First-principles data

At the r2SCAN meta-GGA level, ordered Ge<sub>0.5</sub>Si<sub>0.5</sub>O<sub>2</sub> (space group I-4, no. 82) (remark: signs depend on the cell's orientation) shows a piezoelectric matrix element e<sub>14</sub> (stress-charge form) of 0.07 C/m2, a piezoelectric matrix element e<sub>15</sub> (stress-charge form) of -0.01 C/m2, a piezoelectric matrix element e<sub>31</sub> (stress-charge form) of -0.12 C/m2 and a piezoelectric matrix element e<sub>36</sub> (stress-charge form) of 0.31 C/m2.

According to r2SCAN meta-GGA, AgHgPS4 (space group Pc) has a volume per atom of 22.3 A^3/atom.

At the r²SCAN+rVV10 level, Ga<sub>2</sub>Mg<sub>2</sub>S<sub>4</sub>Se (space group P-3m1, no. 164) shows a 1D u<sub>rms</sub>(Mg) at 298 K of 0.106 Å, a 1D u<sub>rms</sub>(Ga) at 298 K of 0.096 Å, a 1D u<sub>rms</sub>(Se) at 298 K of 0.091 Å and a 1D u<sub>rms</sub>(S) at 298 K of 0.097 Å.

According to r2SCAN meta-GGA, FO<sub>3</sub>PSr (space group P2<sub>1</sub>/c, no. 14) has a 1D u<sub>rms</sub>(Sr) at 0 K of 0.041 Å, a 1D u<sub>rms</sub>(P) at 0 K of 0.043 Å, a 1D u<sub>rms</sub>(O) at 0 K of 0.063 Å and a 1D u<sub>rms</sub>(F) at 0 K of 0.065 Å.

According to HSE06 hybrid DFT, BaO<sub>6</sub>W<sub>2</sub> (space group C2/m, no. 12) has a clamped-ion dielectric permittivity ε(∞) of 4.20, an index of refraction of 2.05, a refractive index anisotropy (Δn) of 0.484, a reflectance in the transparent region below the gap of 0.118 and an electronic dipole polarizability of 17.4 Å³ per formula unit.

At the r²SCAN with spin–orbit coupling level, conduction-band electrons in S<sub>2</sub>Zr (space group R-3m, no. 166) (remark: The undoped crystal's own electrons and holes change the coefficient by 10 μV/K or more up to 10¹⁸ per cm³ at 900 K, and the second set's often at heavier doping and lower temperature too. Those values hang on the gap, and on giving electrons and holes the same relaxation time. r2SCAN usually makes a gap too narrow. HSE06 gives these bands a gap of 1.58 eV) shows a thermoelectric power at 900 K and a carrier density of 1e+18 cm⁻³ of -616 uV/K, a thermoelectric power at 900 K and a carrier density of 1e+19 cm⁻³ of -496 uV/K, a thermoelectric power at 900 K and a carrier density of 1e+20 cm⁻³ of -302 uV/K and a thermoelectric power at 900 K and a carrier density of 1e+21 cm⁻³ of -132 uV/K.

At the r²SCAN with spin–orbit coupling level, marcasite-type OsTe<sub>2</sub> (remark: The undoped crystal's own electrons and holes change the coefficient by 10 μV/K or more up to 10¹⁹ per cm³ at 900 K, and the second set's often at heavier doping and lower temperature too. Those values hang on the gap, and on giving electrons and holes the same relaxation time. r2SCAN usually makes a gap too narrow. HSE06 gives these bands a gap of 1.07 eV) shows a σ/τ at zero doping and T = 600 K of 0.0053 ×10¹⁸ per Ω m s and a σ/τ at zero doping and T = 900 K of 0.11 ×10¹⁸ per Ω m s.

According to r2SCAN meta-GGA, AgPF6 (space group R-3) has a phonon cut-off frequency ν<sub>max</sub> of 912 cm-1 and a maximum ω<sub>LO</sub>(Γ) of 911 cm-1.